Calculated properties

Au3In3S3Te2Se in Cm / r2SCAN / maximum zone-centre phonon frequency ω_max of the modelled cell 224.3 cm^-1 / Poisson's ratio νH in the Hill approximation 0.383 / polycrystalline longitudinal sound velocity 2.660 km/s / vt (polycrystal) 1.157 km/s / Debye temperature from elastic constants 126.8 K
MgVO3 in Cmcm, (010) face, thickness t = 5.1 Å / LDA / net magnetization 0.20 μB/atom
Ta2Pt in I4/mcm, hafnium incorporated on the tantalum sublattice (Hf_Ta), sublattice concentration 1/16 / r2SCAN / substitution energy E_sub -0.45 eV
SrMgZn, film with its surfaces parallel to the (001) planes, roughly 8 angstroms thick, using the ordered phase's crystallographic axes, outermost strontium atoms replaced by calcium / LDA+U+SOC (remark: doubtful) / WF 2.73 eV
Rb2PdH4 in P42/mnm, (100) face, thickness t = 14.5 Å / HSE06 / calculated minimum vertical band gap 4.078 eV
Co2PtPdSi2 in P4mm / r2SCAN / density of electronic states g(E) within roughly 0.4 eV on either side of the Fermi level 0.806 states/eV per atom
Hf2Zr5NbN8 in P2/m, neutral zirconium antisite on the hafnium site (Zr_Hf), supercell size: 32 atoms, reference: pure elements / HSE06 (remark: doubtful: it includes the strain energy of another functional's geometry) / energy of formation -0.16 eV
EuBi2O4Cl in P4/mmm / r2SCAN / density of electronic states g(E) within roughly 0.4 eV on either side of the Fermi level 0.121 states/eV per atom / degree of spin polarisation around EF 99.82 % / maximum local spin moment 5.879 Bohr magnetons